diamond cubic Si (space group Fd-3m), Pt on Si's site next to interstitial Li, net spin 1 μB at charge 0 and 2 μB at charge -1 by DD-r²SCAN (remark: the spin is unsure; such values missed their lab check) => E_em for electron capture at q = 0 (vertical, if radiative) 0.18 eV, E_abs for electron photoemission to the conduction band from q = -1 (vertical) 0.38 eV, vertical emission energy for radiative capture of a hole by the defect in charge state -1 0.77 eV, E_opt (vertical), hole photoionization to the valence band from charge 0 0.97 eV
alpha-Al2O3 (space group R-3c), interstitial Fe, net spin 1 μB at charge +3 and 0 μB at charge +2 by DD-r²SCAN (remark: a lower electronic state was found; the spin is unsure; such values missed their lab check) => E_em for electron capture at q = +3 (vertical, if radiative) 5.99 eV, E_abs for electron photoemission to the conduction band from q = +2 (vertical) 8.44 eV, vertical emission energy for radiative capture of a hole by the defect in charge state +2 1.71 eV, E_opt (vertical), hole photoionization to the valence band from charge +3 4.16 eV